r2SCAN predicts that cleavage fracture on (101) planes in monoclinic gallium(III) oxide (C2/m) (β-gallia-type structure, axes b < c < a, β = 104°, a corrugated cut whose sides interlock by 1.27 Å, with Ga outermost on both sides) (remark: this cut was chosen for its relaxed work, and a flat one may break fewer bonds) has an unrelaxed separation energy at an opening displacement of 0.15 Å of 0.257 J m⁻², an unrelaxed separation energy at an opening displacement of 0.3 Å of 0.820 J m⁻², an unrelaxed separation energy at an opening displacement of 0.45 Å of 1.485 J m⁻², an unrelaxed separation energy at an opening displacement of 0.6 Å of 2.150 J m⁻², an unrelaxed separation energy at an opening displacement of 0.8 Å of 2.952 J m⁻² and an unrelaxed separation energy at an opening displacement of 1.05 Å of 3.767 J m⁻².
r2SCAN predicts that cleavage fracture on a (100) plane decorated with Sn_Mo substitutional defects in cubic molybdenum (Im-3m) (2.52 Sn per nm² or 1 per 4 primitive cells of the plane, neutral cell, cut between atomic planes 1.58 Å apart) (remark: r2SCAN probably overstates the clean faces' magnetism) has a rigid separation energy in the large-separation limit of 6.444 J m⁻².
r2SCAN gives decohesion at a (001) layer of interstitial oxygen atoms in tetragonal molybdenum disilicide (I4/mmm) (C11b structure, 2.44 O per nm² or 1 per 4 primitive cells of the plane, neutral cell, cut between atomic planes 1.33 Å apart, with Si outermost on both sides) an unrelaxed separation energy at an opening displacement of 0.25 Å of 0.335 J m⁻², an unrelaxed separation energy at an opening displacement of 0.45 Å of 0.871 J m⁻², an unrelaxed separation energy at an opening displacement of 0.56 Å of 1.197 J m⁻², an unrelaxed separation energy at an opening displacement of 0.65 Å of 1.464 J m⁻², an unrelaxed separation energy at an opening displacement of 0.9 Å of 2.171 J m⁻² and an unrelaxed separation energy at an opening displacement of 1.4 Å of 3.227 J m⁻².
r2SCAN gives cleavage fracture on (111) planes in cubic IrAl intermetallic (Pm-3m) (cut between atomic planes 0.86 Å apart, with Al outermost on one side and Ir on the other) (remark: r2SCAN probably overstates the clean faces' magnetism) an unrelaxed separation energy at an opening displacement of 0.15 Å of 0.162 J m⁻², an unrelaxed separation energy at an opening displacement of 0.3 Å of 0.544 J m⁻², an unrelaxed separation energy at an opening displacement of 0.45 Å of 1.031 J m⁻², an unrelaxed separation energy at an opening displacement of 0.6 Å of 1.551 J m⁻², an unrelaxed separation energy at an opening displacement of 0.8 Å of 2.234 J m⁻² and an unrelaxed separation energy at an opening displacement of 1.05 Å of 3.007 J m⁻².
r2SCAN predicts that cleavage fracture on a (110) plane decorated with Al_Ni substitutional defects in cubic nickel monoaluminide (Pm-3m) (2.16 Al per nm² or 1 per 4 primitive cells of the plane, neutral cell, cut between atomic planes 2.02 Å apart, with Ni and Al outermost on both sides) has an unrelaxed separation energy at an opening displacement of 2.2 Å of 3.223 J m⁻² and a rigid separation energy in the large-separation limit of 3.438 J m⁻².
r2SCAN predicts that cleavage through a sheet of interstitial O in the (10-10) plane of TaN (P-6m2) (WC-type structure, 2.95 O per nm² or 1 per 4 primitive cells of the plane, neutral cell, cut between atomic planes 1.70 Å apart, with N outermost on one side and Ta on the other) (remark: r2SCAN probably overstates the clean faces' magnetism) has an unrelaxed separation energy at an opening displacement of 0.25 Å of 0.669 J m⁻², an unrelaxed separation energy at an opening displacement of 0.45 Å of 1.658 J m⁻², an unrelaxed separation energy at an opening displacement of 0.65 Å of 2.670 J m⁻², an unrelaxed separation energy at an opening displacement of 0.9 Å of 3.742 J m⁻², an unrelaxed separation energy at an opening displacement of 1.4 Å of 4.869 J m⁻² and an unrelaxed separation energy at an opening displacement of 2.2 Å of 5.335 J m⁻².
PBEsol predicts that cleavage through a sheet of Au on Co sites in the (0001) plane of Co (P63/mmc) (4.78 Au per nm² or 1 per 4 primitive cells of the plane, neutral cell, cut between atomic planes 1.98 Å apart) has an unrelaxed separation energy at an opening displacement of 2.2 Å of 4.134 J m⁻² and a rigid separation energy in the large-separation limit of 4.412 J m⁻².
r2SCAN gives cleavage fracture on (001) planes in orthorhombic titanium monosilicide (Pnma) (FeB-type structure, axes b < c < a, cut between atomic planes 1.28 Å apart, with Ti outermost on both sides) an unrelaxed separation energy at an opening displacement of 1.05 Å of 2.730 J m⁻², an unrelaxed separation energy at an opening displacement of 1.4 Å of 3.351 J m⁻², an unrelaxed separation energy at an opening displacement of 1.9 Å of 3.863 J m⁻², an unrelaxed separation energy at an opening displacement of 2.6 Å of 4.193 J m⁻², an unrelaxed separation energy at an opening displacement of 3.6 Å of 4.357 J m⁻² and a rigid separation energy in the large-separation limit of 4.402 J m⁻².
r2SCAN predicts that cleavage fracture on a (0001) plane decorated with Te_Ru substitutional defects in hexagonal ruthenium metal (P63/mmc) (3.95 Te per nm² or 1 per 4 primitive cells of the plane, neutral cell, cut between atomic planes 2.13 Å apart) has an unrelaxed separation energy at an opening displacement of 2.2 Å of 3.928 J m⁻² and a rigid separation energy in the large-separation limit of 4.302 J m⁻².
r2SCAN gives cleavage fracture on (0001) planes in hexagonal silicon carbide (P63mc) (wurtzite structure, cut between atomic planes 1.90 Å apart, with Si outermost on one side and C on the other) an unrelaxed separation energy at an opening displacement of 1.05 Å of 4.986 J m⁻², an unrelaxed separation energy at an opening displacement of 1.4 Å of 6.276 J m⁻², an unrelaxed separation energy at an opening displacement of 1.9 Å of 7.046 J m⁻², an unrelaxed separation energy at an opening displacement of 2.6 Å of 7.409 J m⁻² and an unrelaxed separation energy at an opening displacement of 3.6 Å of 7.545 J m⁻².
r2SCAN predicts that cleavage fracture on (211) planes in cubic scandium mononitride (Fm-3m) (cut between atomic planes 0.92 Å apart, with Sc and N outermost on both sides) has an unrelaxed separation energy at an opening displacement of 1.05 Å of 4.475 J m⁻², an unrelaxed separation energy at an opening displacement of 1.4 Å of 6.017 J m⁻², an unrelaxed separation energy at an opening displacement of 1.9 Å of 7.595 J m⁻², an unrelaxed separation energy at an opening displacement of 2.6 Å of 8.650 J m⁻², an unrelaxed separation energy at an opening displacement of 3.6 Å of 9.120 J m⁻² and a rigid separation energy in the large-separation limit of 9.297 J m⁻².
r2SCAN predicts that cleavage fracture on (11-20) planes in trigonal silicon dioxide (P3121) (α-quartz structure, a corrugated cut whose sides interlock by 1.05 Å, with O outermost on both sides) has an unrelaxed separation energy at an opening displacement of 0.15 Å of 0.255 J m⁻², an unrelaxed separation energy at an opening displacement of 0.3 Å of 0.854 J m⁻², an unrelaxed separation energy at an opening displacement of 0.45 Å of 1.618 J m⁻², an unrelaxed separation energy at an opening displacement of 0.56 Å of 2.219 J m⁻², an unrelaxed separation energy at an opening displacement of 0.6 Å of 2.439 J m⁻² and an unrelaxed separation energy at an opening displacement of 0.8 Å of 3.506 J m⁻².
r2SCAN gives cleavage fracture on (001) planes in tetragonal diplatinum silicide (I4/mmm) (cut between atomic planes 1.49 Å apart, with Si outermost on one side and Pt on the other) an unrelaxed separation energy at an opening displacement of 1.4 Å of 2.900 J m⁻², an unrelaxed separation energy at an opening displacement of 1.9 Å of 3.413 J m⁻², an unrelaxed separation energy at an opening displacement of 2.6 Å of 3.734 J m⁻², an unrelaxed separation energy at an opening displacement of 3.6 Å of 3.884 J m⁻² and a rigid separation energy in the large-separation limit of 3.934 J m⁻².
r2SCAN predicts that decohesion at a (100) layer of interstitial oxygen atoms in cubic copper (Fm-3m) (3.92 O per nm² or 1 per 4 primitive cells of the plane, neutral cell, cut between atomic planes 1.79 Å apart) has an unrelaxed separation energy at an opening displacement of 0.25 Å of 0.211 J m⁻², an unrelaxed separation energy at an opening displacement of 0.45 Å of 0.531 J m⁻², an unrelaxed separation energy at an opening displacement of 0.5 Å of 0.616 J m⁻², an unrelaxed separation energy at an opening displacement of 0.65 Å of 0.869 J m⁻², an unrelaxed separation energy at an opening displacement of 0.9 Å of 1.252 J m⁻² and an unrelaxed separation energy at an opening displacement of 1.4 Å of 1.800 J m⁻².
r2SCAN gives decohesion at a (100) layer of interstitial hydrogen atoms in cubic titanium mononitride (Fm-3m) (2.79 H per nm² or 1 per 4 primitive cells of the plane, neutral cell, cut between atomic planes 2.12 Å apart, with Ti and N outermost on both sides) an unrelaxed separation energy at an opening displacement of 0.25 Å of 0.425 J m⁻², an unrelaxed separation energy at an opening displacement of 0.36 Å of 0.724 J m⁻², an unrelaxed separation energy at an opening displacement of 0.45 Å of 0.971 J m⁻², an unrelaxed separation energy at an opening displacement of 0.65 Å of 1.469 J m⁻², an unrelaxed separation energy at an opening displacement of 0.9 Å of 1.942 J m⁻² and an unrelaxed separation energy at an opening displacement of 1.4 Å of 2.488 J m⁻².
r2SCAN gives cleavage on the (111) plane of InSb (F-43m) (cut between atomic planes 2.84 Å apart, with In outermost on one side and Sb on the other) an unrelaxed separation energy at an opening displacement of 0.15 Å of 0.041 J m⁻², an unrelaxed separation energy at an opening displacement of 0.3 Å of 0.140 J m⁻², an unrelaxed separation energy at an opening displacement of 0.45 Å of 0.270 J m⁻², an unrelaxed separation energy at an opening displacement of 0.6 Å of 0.413 J m⁻², an unrelaxed separation energy at an opening displacement of 0.64 Å of 0.452 J m⁻² and an unrelaxed separation energy at an opening displacement of 0.8 Å of 0.606 J m⁻².
r2SCAN gives cleavage fracture on (010) planes in orthorhombic zirconium disilicide (Cmcm) (C49 structure, axes c < a < b, cut between atomic planes 1.53 Å apart, with Si outermost on both sides) an unrelaxed separation energy at an opening displacement of 0.15 Å of 0.108 J m⁻², an unrelaxed separation energy at an opening displacement of 0.3 Å of 0.391 J m⁻², an unrelaxed separation energy at an opening displacement of 0.45 Å of 0.779 J m⁻², an unrelaxed separation energy at an opening displacement of 0.6 Å of 1.210 J m⁻², an unrelaxed separation energy at an opening displacement of 0.8 Å of 1.783 J m⁻² and an unrelaxed separation energy at an opening displacement of 1.05 Å of 2.418 J m⁻².
r2SCAN gives cleavage fracture on (110) planes in cubic iridium (Fm-3m) (cut between atomic planes 1.36 Å apart) (remark: r2SCAN probably overstates the clean faces' magnetism) an unrelaxed separation energy at an opening displacement of 1.05 Å of 3.585 J m⁻², an unrelaxed separation energy at an opening displacement of 1.4 Å of 4.631 J m⁻², an unrelaxed separation energy at an opening displacement of 1.9 Å of 5.646 J m⁻², an unrelaxed separation energy at an opening displacement of 2.6 Å of 6.364 J m⁻², an unrelaxed separation energy at an opening displacement of 3.6 Å of 6.687 J m⁻² and a rigid separation energy in the large-separation limit of 6.777 J m⁻².
r2SCAN predicts that cleavage fracture on (001) planes in orthorhombic nickel trialuminide (Pnma) (cementite-type structure, axes c < a < b, cut between atomic planes 1.10 Å apart, with Al outermost on both sides) has an unrelaxed separation energy at an opening displacement of 0.15 Å of 0.100 J m⁻², an unrelaxed separation energy at an opening displacement of 0.3 Å of 0.332 J m⁻², an unrelaxed separation energy at an opening displacement of 0.45 Å of 0.631 J m⁻², an unrelaxed separation energy at an opening displacement of 0.54 Å of 0.822 J m⁻², an unrelaxed separation energy at an opening displacement of 0.6 Å of 0.950 J m⁻² and an unrelaxed separation energy at an opening displacement of 0.8 Å of 1.359 J m⁻².
r²SCAN+rVV10 gives cleavage on the (0001) plane of Bi2Te3 (R-3m) (tetradymite structure, cut between atomic planes 2.97 Å apart, with Te outermost on both sides) an unrelaxed separation energy at an opening displacement of 1.05 Å of 0.096 J m⁻², an unrelaxed separation energy at an opening displacement of 1.4 Å of 0.135 J m⁻², an unrelaxed separation energy at an opening displacement of 1.9 Å of 0.182 J m⁻², an unrelaxed separation energy at an opening displacement of 2.6 Å of 0.224 J m⁻², an unrelaxed separation energy at an opening displacement of 3.6 Å of 0.256 J m⁻² and a rigid separation energy in the large-separation limit of 0.299 J m⁻².